First-principles data

ωB97M-V//ωB97X-D3(BJ) gives the reaction InHCl2(g) + e⁻ → InCl2⁻(g) + H(g) (remark: not checked against measurements) a thermochemical reaction threshold ΔE(0 K) of -0.42 eV.